Calculated properties

Calculations on Na2CdSiO4 in I-42m with r2SCAN yield a calculated band gap of 2.62 eV.

Calculations on In5Lu6SbO18 in P1 with r²SCANh yield a calculated band gap of 1.96 eV.

Calculations on barium thiocyanate in C2/c with r2SCAN yield a calculated band gap of 4.36 eV.

With G0W0 with spin-orbit coupling, we obtain for Ag2MgSiS4 in Pc a calculated band gap of 3.42 eV.